Computed values

Ruddlesden–Popper NiK2F4, neutral F vacancy (V_F) (2-fold site), 28-atom cell, from the pure elements
functional: PBE
formation energy: 4.68 eV

beta-Si3N4, (0001) facet, 4.4 Å film
functional: SevenNet-0+D3(BJ) (machine-learned potential)
surface energy: 3.08 J/m²
experiment: Si3N4 (phase not stated): mean surface energy 1.8 J/m² (clean powder)

antifluorite SnMg2
functional: revPBE
density of states within about 0.2 eV of the Fermi level: 0.102 states/eV per atom

ZnReHf2 (Fm-3m, #225), (1 1 0) facet, 4.6 Å film
functional: PBEsol
work function: 4.09 eV

NiCoGeSi (P21, #4), (0 0 1) facet, 9.2 Å film
functional: PBE
work function: 4.45 eV

Hf3Se5Te (R3, #146)
functional: r²SCAN+rVV10
hole mass (harmonic mean over directions): 0.249 m_e

SnGeTe2 (R3m, #160), C replacing Ge (C_Ge) (site 1 of 2), 1 in 8
functional: PBEsol
substitution energy: 4.42 eV

rutile HfO2, (0 0 1) facet, 4.8 Å film
functional: PBEsol
surface energy: 2.39 J/m²